DFT results

crystal  system  method  SiF restoring force (t = 107.8 fs) [eV/Å]  SiF restoring force (t = 136.3 fs) [eV/Å]  SiF restoring force (t = 170.8 fs) [eV/Å]
Si0.5Ge0.5(100)-(2×1), with one H on each dimer atom, then modified (H replaced by F: 1.6 per nm²)  recoil ejection of SiF from the surface, kick along the outward normal to the group SiF as a whole, which has 1 Si-Si and 2 Si-Ge bonds to the surface and whose Si lies 1.55 Å below the highest atom, 1.22 nm² cell at 0 K, one trajectory after a recoil of 7.872 eV  r²SCAN molecular dynamics  0.63  0.48  0.34